PBE gives Cd3SeTe2 (P-3m1) (at 1 GPa) (remark: doubtful) a near-Fermi-level density of states (DOS, window half-width ≈ 0.2 eV) of 0.335 states/eV per atom. rSCAN gives tantalum vanadium hydride (TaVH) (Cm) (+1% (001) biaxial strain) a near-Fermi-level density of states (DOS, window half-width ≈ 0.2 eV) of 0.580 states/eV per atom and an average Fermi velocity of 4.722 10⁵ m/s. LAK gives Ti2CN (P4/mmm) (+1.5% (100) biaxial strain) a near-Fermi-level density of states (DOS, window half-width ≈ 0.2 eV) of 0.307 states/eV per atom and an average Fermi velocity of 6.283 10⁵ m/s. PBE gives rock-salt ScS (+3% (111) biaxial strain) a near-Fermi-level density of states (DOS, window half-width ≈ 0.2 eV) of 0.546 states/eV per atom, an average Fermi velocity of 6.864 10⁵ m/s, an E(ε) − E(0) of 12.93 meV per atom and a mean in-plane stress σ∥ (positive = tensile) of 4.009 GPa. LDA predicts that cobalt copper silicide (CoCuSi2) (Pmc2_1) (+2.25% (001) biaxial strain) has a near-Fermi-level density of states (DOS, window half-width ≈ 0.2 eV) of 0.329 states/eV per atom. revPBE+D3 predicts that Cu2NF (P-4m2) (P = 15 GPa) has a near-Fermi-level density of states (DOS, window half-width ≈ 0.2 eV) of 0.298 states/eV per atom and an average Fermi velocity of 3.545 10⁵ m/s. LDA gives Zr2As3Se (P4mm) a near-Fermi-level density of states (DOS, window half-width ≈ 0.2 eV) of 0.213 states/eV per atom. PBE gives Ti3Co2NiSi3 (Amm2) a near-Fermi-level density of states (DOS, window half-width ≈ 0.2 eV) of 0.743 states/eV per atom. PBEsol gives intermetallic CoCu (C2/m) a near-Fermi-level density of states (DOS, window half-width ≈ 0.2 eV) of 0.831 states/eV per atom, an average Fermi velocity of 3.059 10⁵ m/s, a degree of spin polarisation around EF of -59.66 % and a maximum local spin moment of 1.568 μ_B. PBEsol predicts that palladium nickel germanide (PdNi3Ge4) (Pm) has a near-Fermi-level density of states (DOS, window half-width ≈ 0.2 eV) of 0.344 states/eV per atom. r2SCAN predicts that RuIrGeSi (P2_1) has a near-Fermi-level density of states (DOS, window half-width ≈ 0.2 eV) of 0.663 states/eV per atom. revPBE predicts that intermetallic RuPdPtNi (Pmmm) has a near-Fermi-level density of states (DOS, window half-width ≈ 0.2 eV) of 1.509 states/eV per atom and an average Fermi velocity of 2.973 10⁵ m/s. PBE predicts that intermetallic Li3ZnSn (R3m) (+3.6% strain applied along the [0001] axis) has a near-Fermi-level density of states (DOS, window half-width ≈ 0.2 eV) of 0.216 states/eV per atom, an E(ε) − E(0) of 5.127 meV per atom and a longitudinal stress in uniaxial tension (+) or compression (−) of 2.557 GPa. r²SCAN+rVV10 gives hafnium chromium carbide (Hf3Cr3C4) (P3m1) a near-Fermi-level density of states (DOS, window half-width ≈ 0.2 eV) of 0.197 states/eV per atom, a degree of spin polarisation around EF of 11.91 % and a maximum local spin moment of 2.658 μ_B. PBEsol gives Mg3SnSe2Te2 (Pmmm) (remark: doubtful) a near-Fermi-level density of states (DOS, window half-width ≈ 0.2 eV) of 0.068 states/eV per atom. LDA gives intermetallic Mn3Co3Sn2 (Amm2) (-1% (001) biaxial strain) a near-Fermi-level density of states (DOS, window half-width ≈ 0.2 eV) of 1.375 states/eV per atom, a degree of spin polarisation around EF of -25.44 % and a maximum local spin moment of 2.069 μ_B. RPBE predicts that CoNiGeSi (Pm) (-0.8% strain applied along the [100] axis) has a near-Fermi-level density of states (DOS, window half-width ≈ 0.2 eV) of 0.392 states/eV per atom, an E(ε) − E(0) of 0.256 meV per atom and a longitudinal stress in uniaxial tension (+) or compression (−) of -0.784 GPa. revPBE predicts that intermetallic NiMo (P4/mmm) has a near-Fermi-level density of states (DOS, window half-width ≈ 0.2 eV) of 1.113 states/eV per atom, an average Fermi velocity of 3.736 10⁵ m/s, a direction-averaged Drude plasma frequency of 6.577 eV, a free-carrier plasma energy in the ab plane of 6.990 eV, a Drude plasma frequency for light polarized along c of 5.663 eV and a direction-averaged ρλ of 5.657 10⁻¹⁶ Ω m². PBE+D3(BJ) gives TiTaTe4 (P-3m1) (-1.5% uniaxial strain along [11-20]) a near-Fermi-level density of states (DOS, window half-width ≈ 0.2 eV) of 0.595 states/eV per atom, an E(ε) − E(0) of 1.787 meV per atom and a longitudinal stress in uniaxial tension (+) or compression (−) of -1.402 GPa. PBEsol predicts that Ag2InN2I (I-4m2) ((001)-plane biaxial strain: +1.5%, cell clamped out of plane) has a near-Fermi-level density of states (DOS, window half-width ≈ 0.2 eV) of 0.343 states/eV per atom, an E(ε) − E(0) of 6.430 meV per atom and a mean in-plane stress σ∥ (positive = tensile) of 3.977 GPa. r2SCAN predicts that tin titanium carbide (SnTiC2) (R-3m) has a near-Fermi-level density of states (DOS, window half-width ≈ 0.2 eV) of 0.170 states/eV per atom and an average Fermi velocity of 5.034 10⁵ m/s. PW91 predicts that intermetallic PtAuSn2 (P-3m1) has a near-Fermi-level density of states (DOS, window half-width ≈ 0.2 eV) of 0.473 states/eV per atom and an average Fermi velocity of 7.219 10⁵ m/s. PBEsol gives tantalum niobium carbide (TaNbC) (P2/m) (+1% (001) biaxial strain) a near-Fermi-level density of states (DOS, window half-width ≈ 0.2 eV) of 0.307 states/eV per atom, an E(ε) − E(0) of 3.740 meV per atom and a mean in-plane stress σ∥ (positive = tensile) of 4.637 GPa. LDA gives NaTl-type LiCd (Fd-3m) a near-Fermi-level density of states (DOS, window half-width ≈ 0.2 eV) of 0.307 states/eV per atom and an average Fermi velocity of 10.71 10⁵ m/s.